Computed values

1. C4H18CaCl2O8 (space group C2/c): HSE06 theoretical E_g 6.92 eV
2. SrCrF4 (space group #15): HSE06 theoretical E_g 4.41 eV
3. ZrSn2F8 (space group C2/m): HSE06 theoretical E_g 5.06 eV
4. Sr2Pt4SbAs3 (space group #115): HSE06 theoretical E_g 0.00 eV
5. Sr2LaTaN4 (space group #31): HSE06 theoretical E_g 2.78 eV
6. TaBS (space group #164): HSE06 theoretical E_g 0.00 eV
7. PbO (space group #87): HSE06 theoretical E_g 2.08 eV; vs experiment: PbO (phase not stated): band gap 2.8 eV
8. RbHoMgBr6 (space group #163): HSE06 (remark: 4f levels left out) theoretical E_g 5.69 eV
9. CsYSn2Cl8 (space group #2): r2SCAN+rVV10 theoretical E_g 3.42 eV
10. MgTiAu6 (space group #12): HSE06 theoretical E_g 0.00 eV
11. K2Pd3Tl (space group #166): r²SCAN theoretical E_g 0.00 eV
12. CsLiMgS2 (space group #12): HSE06 theoretical E_g 4.30 eV